Simulation summary

When NaCaHoBr₆ (space group P3̄1c, No. 163) is calculated with r2SCAN+rVV10, the electron effective mass is 1.50 m_0.